r2SCAN gives Cu3SbSe4 [Pmn2_1] a magnetic moment per atom of 0.00 μ_B/atom.
HSE06+D3 gives SnZnCu2S4 [I-4] a magnetic moment per atom of 0.00 μ_B/atom.
r²SCAN+U gives TaTiSbO6 [P-1] a magnetic moment per atom of 0.00 μ_B/atom.
r²SCANh predicts that GdFeO3-type VYO3 (remark: the magnetic order is undecided) has a magnetic moment per atom of 0.40 μ_B/atom.
HSE06 gives Sr2Sb2O5 [P2_1/m] a magnetic moment per atom of 0.00 μ_B/atom.
r2SCAN predicts that Zn5Cu12Ca2 [R-3m] has a magnetic moment per atom of 0.00 μ_B/atom.
r²SCAN+rVV10 gives Sn3Sr14As12 [R3] a magnetic moment per atom of 0.00 μ_B/atom.
r2SCAN gives RuBaP [P4/nmm] a magnetic moment per atom of 0.00 μ_B/atom.
r2SCAN gives OsZrP [P-62m] a magnetic moment per atom of 0.00 μ_B/atom.
r2SCAN predicts that Ru2WLi [Fm-3m] has a magnetic moment per atom of 0.00 μ_B/atom.
r2SCAN gives LaNi2AsN [Cmcm] a magnetic moment per atom of 0.00 μ_B/atom.
r²SCANh gives La7InAl7TiO24 [P1] (remark: the magnetic order is undecided) a magnetic moment per atom of 0.03 μ_B/atom.
r2SCAN predicts that Rh3Mg2Sc [P-3m1] has a magnetic moment per atom of 0.00 μ_B/atom.
optB86b-vdW predicts that ScP5 [P2_1/m] has a magnetic moment per atom of 0.00 μ_B/atom.
r²SCAN+rVV10 gives kutnahorite (CaMnC2O6) a magnetic moment per atom of 0.00 μ_B/atom.
HSEsol gives CuAg16Ca7Se16 [Cm] a magnetic moment per atom of 0.00 μ_B/atom.